Simulation summary

| compound | space group | functional | remark | formation energy [eV/atom] |
|---|---|---|---|---|
| cubic Mg4La4Zn3CdIn4 | No. 215 | PET-MAD-S 1.6 (machine-learned potential) | - | -0.4 |
| CuPtBiS3 | P212121 | vdW-DF2 | doubtful: it includes the strain energy of another functional's geometry | -0.4 |